DFT results

PET-OMat-S (machine-learned potential) gives Ag6Cr2O8BrCl in P4mm a volume of 16.8 Å³ per atom.

r2SCAN predicts that Sn8AuPd in C222, orthorhombic (at a pressure of 8 GPa) (remark: doubtful) has a density of states at the Fermi level of 0.351 states/eV per atom.

vdW-DF-cx gives Ru2BiTiO6 in R3, rhombohedral a density of states within about 0.2 eV of the Fermi level of 0.540 states/eV per atom, a spin polarisation near the Fermi level of -54.34 % and a largest spin moment on one atom of 0.453 μB.

PBE+D3(BJ) gives Pt2VSe4Te2 in C2/m, monoclinic a shortest distance from Se to its first shell of neighbours of 2.515 Å and a longest distance from Se to its first shell of neighbours of 2.570 Å.